{"compound": "B2As", "space_group": "C2/m", "method": "r2SCAN+rVV10", "modulus of rigidity (G) [GPa]": 57, "Young's modulus E [GPa]": 134}
{"compound": "ScRh3O6", "space_group": "No. 7", "system": "no spin", "method": "r²SCAN", "calculated direct gap Eg^dir [eV]": 0.82}